At the r2SCAN meta-GGA level, a (112̄0) slab of CsNaCd₂Sb₂ (space group P3̄m1, trigonal) (film thickness 9.7 Å) shows a specific surface energy of 0.28 J m⁻². According to DFT (PBEsol), the (11-20) surface of Ti2SnN (space group R3m) (4.6 Å film) has a specific surface energy of 1.80 J m⁻².